N at the (11$\bar{2}$3)[1$\bar{1}$00] symmetric tilt grain boundary in hcp Ru, solute in interstitial positions, 1.21 per nm² of boundary area by r2SCAN -> minimum N-Ru distance 1.98 Å, QTAIM (Bader) atomic charge of the N solute -1.05 e, GB expansion along the plane normal, referenced to the clean GB 0.07 Å